The reaction SiHCl(g) + H* → SiH2Cl* (insertion in a surface bond) at a surface Ge atom next to Ge on H-terminated Si(001)-(2×1) (periodic surface cell, 2.36 nm²) was studied in r2SCAN+rVV10, where its transition-state interatomic distance of the Si–Ge bond made in the reaction equals 2.73 angstrom, its transition-state interatomic distance of the Si–H bond made in the reaction equals 1.50 angstrom, its transition-state interatomic distance of the Ge–H bond broken in the reaction equals 2.25 angstrom and its lower bound on the TS imaginary frequency equals 577 cm⁻¹.
The reaction SiMe3(NMe2) → SiMe3* + NMe2* (dissociative adsorption) on bare Ge(100), with buckled dimers (p(2×2)) (1.28 nm² cell) was studied in r2SCAN+rVV10, where its transition-state interatomic distance of the Si–Ge bond made in the reaction equals 2.66 angstrom, its transition-state interatomic distance of the N–Ge bond made in the reaction equals 1.98 angstrom, its transition-state interatomic distance of the Si–N bond broken in the reaction equals 2.40 angstrom and its lower bound on the TS imaginary frequency equals 120 cm⁻¹.